Calculated properties

CrInMgO4 (space group Imma) / r2SCAN meta-GGA / bulk modulus K: 163 GPa
C6CoN6Y (space group P63/mmc), (11-20)-oriented surface, no spin / DFT-LDA / γ_surf: 0.79 J/m²
Ag3Ca2 (space group Cmce) / r2SCAN meta-GGA / bulk modulus K: 49 GPa
FeGaO3 (space group R-3) / HSE06 hybrid DFT / formation energy per atom: -1.81 eV/atom